DFT results

transition-state theory with Eckart tunneling on ωB97M-V//ωB97X-D3(BJ) run on formation of RhH(NH₂)Cl(CO) from RhCl(CO) and NH₃ by gas-phase oxidative addition (remark: this method missed its lab check on rates; needs a change of spin, so may be far slower; may be far slower at low pressure) finished: log10(k_∞/k_coll) at 100 °C on the singlet surface = -10.3, log10(k_∞/k_coll) at 200 °C on the singlet surface = -8.9, log10(k_∞/k_coll) at 300 °C on the singlet surface = -8.0, log10(k_∞/k_coll) at 400 °C on the singlet surface = -7.3
transition-state theory with Eckart tunneling on ωB97M-V//ωB97X-D3(BJ) run on gas-phase protolysis Ir(EtCp)(cod) + HI → Ir(cod)I + EtCpH, EtCpH: 1-ethylcyclopentadiene, cod: 1,5-cyclooctadiene (remark: this method missed its lab check on rates) finished: log10 of the per-collision reaction probability at 100 °C in the high-pressure limit = -14.2, log10 of the per-collision reaction probability at 200 °C in the high-pressure limit = -12.2, log10 of the per-collision reaction probability at 300 °C in the high-pressure limit = -10.9, log10 of the per-collision reaction probability at 400 °C in the high-pressure limit = -9.9
transition-state theory with Eckart tunneling on ωB97M-V//ωB97X-D3(BJ) run on gas-phase formation of Rh(NH₂NH)F₅ and HF from RhF₆ and N₂H₄ by protonolysis (remark: this method missed its lab check on rates; in ωB97M-V at 300 °C it's limited by collisions, so only an upper bound; overstated, as the saddle lies below the reactants) finished: log10 of the per-collision reaction probability at 100 °C in the high-pressure limit = 0.0, log10 of the per-collision reaction probability at 200 °C in the high-pressure limit = 0.0, log10 of the per-collision reaction probability at 300 °C in the high-pressure limit = 0.0, log10 of the per-collision reaction probability at 400 °C in the high-pressure limit = 0.0
transition-state theory on rev-vdW-DF2//r²SCAN+rVV10 run on bare Cu(111), reaction [C2F3O2]* + Ru(tmm)(CO)3 → [C2F3O2]Ru(tmm)(CO)2* + CO (Ru(tmm)(CO)3 = tricarbonyl(trimethylenemethane)ruthenium) at a full inhibitor layer of CF3COOH (bound by CF3COOH → C2O2F3* + ½ H2; 6.1 per nm²), less one molecule per cell,, 1.48 nm² cell, gas at 10 Pa (remark: not checked against measurements; no saddle was found; the products lie above the transition state; with estimated vibrations) finished: log10 of the reaction probability per impingement at T = 250 °C = -23.7
transition-state theory on r²SCAN+rVV10 run on bare Mo(110), reaction [C5H7O2]* + Mo(C6H6)2 → [C5H7O2]Mo(C6H6)* + C6H6 at a full inhibitor layer of acetylacetone (enol) (bound by Hacac → C5H7O2* + ½ H2; 3.3 per nm²), 1.54 nm² cell, gas at 10 Pa (remark: not checked against measurements; a structure isn't fully relaxed; from a constrained structure, not a true saddle; the true top may be higher; with estimated vibrations) finished: log10 of the reaction probability per impingement at T = 250 °C = -19.3
transition-state theory with Eckart tunneling on ωB97M-V//ωB97X-D3(BJ) run on the gas-phase protolysis Ti(N(CH3)2)4 + CH3OH → Ti(N(CH3)2)3(CH3O) + HN(CH3)2 (remark: this method missed its lab check on rates; overstated, as the saddle lies below the reactants) finished: log10 of the per-collision reaction probability at 100 °C in the high-pressure limit = -5.7, log10 of the per-collision reaction probability at 200 °C in the high-pressure limit = -5.7, log10 of the per-collision reaction probability at 300 °C in the high-pressure limit = -5.7, log10 of the per-collision reaction probability at 400 °C in the high-pressure limit = -5.6
transition-state theory on optB88-vdW//r²SCAN+rVV10 run on bare TiN(100), reaction [C6H6N]* + TiCl4 → Cl* + [C6H6N]TiCl3 at a full inhibitor layer of aniline (bound by aniline → C6H6N* + ½ H2; 4.5 per nm²), 1.78 nm² cell, gas at 10 Pa (remark: not checked against measurements; from a constrained structure, not a true saddle; the true top may be higher; with estimated vibrations) finished: log10 of the reaction probability per impingement at T = 250 °C = -25.6
transition-state theory on rev-vdW-DF2//r²SCAN+rVV10 run on amorphous Si₃N₄ with 4.3 NH₂ and 4.3 NH per 100 Å² of surface, reaction N-H* + MoCl5 → N-MoCl4* + HCl at a full inhibitor layer of butanoic acid (bound by nPrCOOH + NH2* → C4H7O2* + NH3; 4.3 per nm²), 1.16 nm² cell, gas at 10 Pa (remark: not checked against measurements; from a constrained structure, not a true saddle; its edge-sharing tetrahedra may be unusually reactive; one patch of a glass that a learned potential made; the slab has a lower form; with estimated vibrations) finished: log10 of the reaction probability per impingement at T = 400 °C = -16.5